DFT results

LDA gives Pd2Cu3 [P4/mmm] (+3.38% shear strain between [110] and [001]) a mean distance to the nearest neighbour of 2.468 Å, a shortest distance from Pd to its first shell of neighbours of 2.499 Å and a longest distance from Pd to its first shell of neighbours of 2.939 Å.